PBE gives a sheet of TiSnS4 a conduction band minimum below the vacuum level of 6.34 eV.

r2SCAN predicts that cubic ZrN (+3% biaxial strain in the (001) plane) has a density of states within about 0.2 eV of the Fermi energy of 0.339 states/eV per atom, a mean Fermi speed of 9.895 10⁵ m/s, a strain energy of 37.73 meV per atom and an average of the two in-plane principal stresses (tension taken as positive) of 15.40 GPa.

LDA gives rhombohedral ordered Mg0.5Cd0.5GeO3 in R3 an atomic volume of 10.4 Å^3/atom.

PBE gives orthorhombic ordered Cs0.5Na0.5Cd4Bi3 in Pmmm (+0.75% biaxial strain in the (001) plane) a density of states within about 0.4 eV of the Fermi energy of 0.288 states/eV per atom and an average of the two in-plane principal stresses (tension taken as positive) of 0.116 GPa.

r2SCAN gives tetragonal BaCuRuAs2 in I-4m2 (+1.5% biaxial strain in the (001) plane, other dimensions held) a density of states within about 0.2 eV of the Fermi energy of 0.671 states/eV per atom and an average of the two in-plane principal stresses (tension taken as positive) of 2.333 GPa.

PET-MAD-S 1.6 (machine-learned potential) gives trigonal ordered Ta0.5Nb0.5P in P3m1 (remark: without LO-TO splitting) a top zone-centre optical mode of 444 cm-1.

LDA predicts that orthorhombic Mn3Co2NiPb6 in Cmmm (remark: doubtful: the average over energy may be far from the value at the Fermi level itself, and can even change the other way) has a density of states within about 0.4 eV of the Fermi energy of 0.789 states/eV per atom.

PBEsol predicts that cadmoselite (CdSe) has a computed energy gap of 0.42 eV. As measured, it has a band gap of 1.8 eV (0 K).